DFT results

Formula  Symmetry  Method  Volume per atom [Å³ per atom]
rhombohedral Sc4RhInGa2  R-3m  PBEsol  18.6